First-principles data

| Formula | Case | Functional | Remark | E(0/-1) − EV, with EV of Si [eV] |
|---|---|---|---|---|
| near-interface B_Si–H complex in SiO₂/Si(001) model 2 | 2.8 Å into the Si from interface 1 | r2SCAN | one site in one model; the same calculation in HSE06 missed its lab check | 0.70 |
| interstitial hydrogen near the interfaces of a HfO₂/SiO₂ bilayer dielectric on Si(110) | 0.1 Å into the Si from interface 1, the upper (110) face of Si against SiO2, bonded to 1 O at charge +1, bonded to 1 Si at charge -1 | HISS | one site in one model; a metastable level in HSE06; its rebonding leaves an atom further out short of a bond; the same calculation in HSE06 missed its lab check | 1.23 |